Crystal & Symmetry & Theory & Remark & ΔHf [eV/atom] \\
\hline
HfZrSn2S8 & C2/m & r²SCAN+rVV10 & doubtful: it includes the strain energy of another functional's geometry & -1.17 \\